Calculated properties

- CaF2 [Fm-3m, No. 225], fluorite-type structure: RPBE lattice parameter a 5.608 Å [expt.: a = 5.45 Å]
- Ni substituting for Al at the coincidence interface of NiAl(110) with bcc Ta(110), one antisite atom per 0.70 nm², matched at 2:3 surface cells, rotated by 0°, Ta strained by 0.1% and 0.1%: r2SCAN (remark: not checked against measurements; an idealized interface, with no sites tried inside the Ta; the conductor would break within itself first) ΔE_seg^s, bulk NiAl substitutional site → NiAl fracture surface, antisite atom (negative if segregation is favored) 0.03 eV
- a-InGaZnO (In:Ga:Zn = 5:1:6), O atom (bonded to 1 In and 3 Zn; 3.87 Å from the defect) at interstitial H (charge +1; as a hydroxyl; nearest metals Zn at 2.4 Å, Zn at 2.4 Å, In at 2.5 Å, Zn at 2.8 Å and In at 2.9 Å): HSE06 on r2SCAN geometries (remark: such values missed their lab check; a learned potential made the glass) ¹⁷O quadrupolar coupling constant C_Q 1.55 MHz
- monoclinic HfO2, defect pair of the oxygen self-interstitial and a zirconium dopant on a hafnium site, charge 0, at a 3-fold site of O, C1 symmetry, local vibrational mode: the only one, mainly a stretch of O-O: r2SCAN fraction of the mode's kinetic energy on one O atom 1.48 Å from the defect O atom 0.50, mode kinetic energy fraction on the defect O 0.49
- the reaction CHCHCHC* → CCHCHC* + H* on Ir(211): rev-vdW-DF2 (remark: this method missed its lab check; the barrier may be far too high, as the path may not begin at the reactant's lowest pose) energy barrier for the surface reaction from the adsorbed initial state 0.61 eV
- α-cristobalite SiO2(101) with 4.9 single silanols per nm², band of the bend of OH bonded to Si (mixed with the motion of the slab's own bonds; the 2nd highest in wavenumber of 3 such; one mode per cell) at the reacting site before the step Hf-O-H* + HfCl4 → Hf-O-HfCl3* + HCl (earlier: HfCl4 binds at O-H and loses Cl as HCl, then H2O replaces the grafted group's Cl with OH, releasing HCl (three times)), 1.6 nm² cell: r2SCAN+rVV10 (remark: such values missed their lab check in r2SCAN+rVV10) harmonic frequency 986 cm^-1
- underdense amorphous InGaZnO4 of density 5.53 g/cm³, Zn atom (bonded to 4 O at 1.89 to 2.10 Å), defect-free, quenched sample 8: LAK on r2SCAN geometries (remark: such values missed their lab check; a learned potential made the glass) QCC C_Q for Zn-67 20.0 MHz
- a-InGaZnO (In:Ga:Zn = 2:1:2), Ga atom (bonded to 5 O at 1.81 to 2.13 Å), defect-free, quenched sample 2: HSE06 on r2SCAN geometries (remark: such values missed their lab check; a learned potential made the glass) ⁷¹Ga QCC (C_Q) 25.0 MHz
- initially bare TiN(100), then modified (N replaced by O: 8.4 per nm²), recoil ejection of O from the surface, kick along the outward normal to the O atom, which has 5 O-Ti bonds to the surface and lies 0.18 Å below the highest atom, 0.71 nm² cell at 0 K, one trajectory after a recoil of 9.712 eV: r2SCAN molecular dynamics normal component of the O kinetic energy after 49.93 fs 1.55 eV, normal component of the O kinetic energy after 60.57 fs 1.40 eV
- bcc Mo asymmetric Σ75 (3 -4 0)/(2 -11 10) GB, 52.2° misorientation, with interstitial O, site ranked 88 of 142 from the most stable by a learned potential, 0.67 solute atoms per nm²: r2SCAN + Landauer transport (remark: this method missed its lab check on pure metals' clean boundaries) change in specific resistance relative to the clean grain boundary 0.041 fΩ m², specific resistance 0.986 fΩ m², mean electron reflectance with the (3 -4 0) grain as the incident side 54.1 %, mean electron reflectance with the (2 -11 10) grain as the incident side 53.4 %, areal Landauer conductance 0.5449 ×10¹⁵ S/m²
- α-Al2O3, defect pair of an aluminum monovacancy and a germanium dopant on an aluminum site, charge -2, atom: O with 2 Al at 1.80 Å and 1 Ge at 1.85 Å, 1.9 Å from the defect: r2SCAN ground-state q_Bader(O) -1.53 e, shift in the QTAIM atomic charge of O from its value in the defect-free crystal 0.15 e
- 2H-MoTe2 [P63/mmc, No. 194], indium dopant on a molybdenum site: r2SCAN+rVV10 with HSE06 band edges (remark: a charge may not be stable; this method missed its lab check on levels) zero-phonon line for electron capture in charge state 0 0.62 eV, structural relaxation energy after a defect of charge 0 captures an electron 0.08 eV, PL band width W(300 K) for electron capture by the 0 state 0.15 eV
- regular O atom near the a-Al2O3/a-InGaZnO4 interface, 3.2 Å into the amorphous Al2O3 from interface 1, total charge +1, reaction: O-H → H on another O, sought towards the channel's middle: HSE06 (remark: one path at one site in one model; not checked against measurements) E_TS − E_IS 0.81 eV
- interstitial H at the (111) twin boundary in MnP-type NiSi, 0.88 solute atoms per nm²: LAK + Landauer transport (remark: the same calculation in r2SCAN missed its lab check on pure metals' clean boundaries; may not be converged) change in specific resistance relative to the clean grain boundary 0.030 fΩ m², specific resistance 1.65 fΩ m², average probability of electron reflection 50.1 %, areal Landauer conductance 0.3031 ×10¹⁵ S/m²
- clean Ru(0001) surface, reaction HfCpCl3 → Hf(C5H5)Cl2* + Cl* (HfCpCl3 = trichloro(cyclopentadienyl)hafnium) at a full inhibitor layer of acetylacetone (enol) (bound by Hacac → C5H7O2* + ½ H2; 2.5 per nm²), 1.57 nm² cell: rev-vdW-DF2//r2SCAN+rVV10 (remark: not checked against measurements; the inhibitors move aside, over an unknown barrier) ΔE_rxn (separated reactants → adsorbed products) -0.12 eV
- single gas-phase pair of neutral Be and Ca atoms, lowest electronic state found, relative to the separate atoms: scalar-relativistic MP2 (remark: not checked against measurements) potential energy of interaction with the atoms 0.07 Å apart 10275.3 eV, potential energy of interaction with the atoms 0.1 Å apart 6096.2 eV, potential energy of interaction with the atoms 0.125 Å apart 4302.4 eV, potential energy of interaction with the atoms 0.15 Å apart 3199.5 eV, potential energy of interaction with the atoms 0.2 Å apart 1949.4 eV, potential energy of interaction with the atoms 0.25 Å apart 1268.3 eV
- the aqueous cleavage of the Si-Si bond of Si(OH)2F-SiH3 (a cluster model of silicon) by water, 3 further explicit waters, in pure water, associative path: DLPNO-CCSD(T)/CBS//B3LYP-D4 plus ωB97M-V/SMD solvation (remark: this method missed its lab check) ΔG(separated reactants → reactant complex) at 25 °C 10.6 kJ mol⁻¹, ΔG‡(TS1) vs. separated reactants (Si–O formation + H transfer, 25 °C) 66.0 kJ mol⁻¹, ΔG of the adduct intermediate with respect to the separate reactants at 25 °C 61.6 kJ mol⁻¹, ΔG(TS2) vs. separated reactants (Si–Si cleavage, 3 H transfers, 25 °C) 98.3 kJ mol⁻¹, Gibbs free energy change from the separated reactants to the product complex at 25 °C -104.4 kJ mol⁻¹
- *CH3CCHC(CH3)O → *CH3CCHCCH3 + *O on the Co/Si-terminated CoSi(100) facet: RPBE//rev-vdW-DF2 (remark: not checked against measurements) surface reaction energy ΔE, each adsorbate in its own cell -0.04 eV
- porous organosilicate glass (SiCOH) with two methyl groups to three Si (modelled as Si27C18O45H54), reaction Si-CH3 + HF → Si-F + CH4 of one molecule with one Si-CH3 bond, at one 1.84 Å bond picked as typical, with the attacked Si bonded to 3 O and 1 C, and the leaving C to 3 H and 1 Si at angles of 111°, 111° and 111° to the bond, in the product: r2SCAN+rVV10 (remark: the glass is a bond-switching model) Bader charge on the attacked Si atom 3.28 e, Bader charge of the fluorine from the molecule -0.85 e
- vacancy-compensated Gd-doped Pca2₁ Hf0.5Zr0.5O2, Gd on 12.5% of cation sites and vacancies on 3.12% of O sites, (111) film at +2% biaxial strain, one quasi-random Hf14Zr14Gd4O62 cell, single domain, axis 1 the long one and 3 along the polarization as counted from fluorite: r2SCAN+rVV10 (remark: not checked against measurements; the polar phase is strongly distorted) elastic modulus C11 277 GPa, elastic modulus C22 364 GPa, elastic modulus C33 369 GPa, elastic modulus C23 121 GPa, elastic modulus C13 87 GPa, elastic modulus C12 110 GPa
- loss of one Cl ligand from Al(CH3CH(CH2)CH3)Cl2* to form Al(CH3CH(CH2)CH3)Cl* and Cl* on Al3Ti(110) with Al termination: optB88-vdW//rev-vdW-DF2 (remark: this method puts whole depositions too far uphill) surface reaction energy ΔE, each adsorbate in its own cell 0.24 eV
- beta-Si3N4 [P63/m], Sb on N's site, charge -1, spin 1/2, on the N site with 3 Si at a mean 1.74 Å, about Cs symmetry, nucleus: Si with 4 N at 1.73 to 1.74 Å, 4.59 Å from the atom with the most spin: PBEsol on HSE06 geometries (remark: this charge is never the stable one; the isotropic part lacks core polarization) ²⁹Si isotropic hyperfine coupling constant -62.1 MHz, silicon-29 dipolar hyperfine coupling constant (A∥ − A_iso)/2 -3.32 MHz
- La in place of Zr at the 180° domain wall on (100) in polar orthorhombic (Pca21) ZrO2, with the tetragonal pattern kept and the polar layers in register, charge -1, defect at (0, 0, 0) of the non-polar parent's cell, one defect per 51 Å² of wall: r2SCAN+rVV10 (remark: not checked against measurements; uncorrected for its images' field, which can attract the wall) defect energy offset between the two domains, magnitude 0.008 eV
- 4H-SiC [P63mc], F on C's site next to a vacancy of Si, in its lowest form at each charge: DD-r2SCAN (remark: not checked against measurements) relaxation volume at charge -1, Fermi level at the top of the valence band 4.3 Å^3, relaxation volume in charge state -1 with the Fermi level at the conduction band minimum 3.8 Å^3, biaxial strain coefficient of the formation energy ((001) plane, tensile strain positive) in charge state -1, Fermi energy at the valence-band maximum -61 meV/%, lowest slope of formation energy vs. tensile strain among defect orientations, uniaxial stress along [100], charge -1, Fermi level at the valence band maximum -26 meV/%, max ∂E_form/∂ε for [100] uniaxial stress, tension positive, maximum taken over orientations, charge state q = -1, ε_F = VBM -22 meV/%